## Co5PtS8(111) surface (#216), terminated by Co over Co and 3 S
DFT (r2SCAN) results
vacuum work function: 4.18 eV